hybrid DFT (HSE06) run on Si dangling bond with three Si back-bonds in the near-interface region of Si(001) covered by HfSiO₄, 0.5 Å into the Si from interface 2, the lower (001) face of Si against HfSiO4, total charge 0, reaction: Si• + HCl → Si-Cl + H (remark: one path at one site in one model; not checked against measurements) finished: reaction energy for infinitely separated reactants and products = 0.73 eV
hybrid DFT (HSE06) run on •N≡Ga2Al center near the Si₃N₄ interface with polar Al₀.₂₅Ga₀.₇₅N surfaces, 0.9 Å into the Al0.25Ga0.75N from interface 2, the N face, (000-1), of Al0.25Ga0.75N against Si3N4, total charge 0, reaction: N• + H2 → N-H + H (remark: one path at one site in one model; an end point may not be fully relaxed; not checked against measurements) finished: reaction energy for infinitely separated reactants and products = -0.35 eV
HISS run on SiO₂/Si₀.₇₅Ge₀.₂₅(110) interface with the Si₀.₇₅Ge₀.₂₅ strained to Si, Si dangling bond (backed by three Si, a centre of the Pb family) near the interface, 0.9 Å into the Si0.75Ge0.25 from interface 1, total charge 0, reaction: Si• + HCl → Si-Cl + H (remark: one path at one site in one model; not checked against measurements) finished: reaction energy for infinitely separated reactants and products = 0.71 eV
HISS run on Ge dangling bond with three Ge back-bonds in the near-interface region of Ge(110) covered by GeO₂, 0.9 Å into the Ge from interface 1, total charge 0, reaction: Ge• + H2 → Ge-H + H (remark: one path at one site in one model; may include a change elsewhere in the stack; not checked against measurements) finished: reaction energy for infinitely separated reactants and products = 1.33 eV